DFT results

According to r2SCAN, TeSeO6 [R-3] (+2.4% uniaxial strain along [0001], other dimensions held) has a lowest optical phonon at the zone centre (negative if imaginary) of 223.9 cm⁻¹, a mean electronic relative permittivity of 5.592 and a long-wavelength refractive index (mean over directions) of 2.365.

At the PBEsol level, Ag2AuTlTiO4 [P-42m] (remark: doubtful: the gap is so narrow that the bands may be inverted) shows a hole mass (harmonic mean over directions) of 1.147 m_e.